DFT results

Compound	Space group	Case	Functional	low-frequency dielectric constant
monoclinic SnHfCa2O6	C2/m	-	PBEsol	40.3
monoclinic HfSc2O5	C2/c	-	r²SCAN	19.7
trigonal Sn2TiO6	P-31m	-	r²SCAN	33.3
Pb2Ti3O8	C2/m	+1% biaxial strain in the (010) plane	r²SCAN	63.5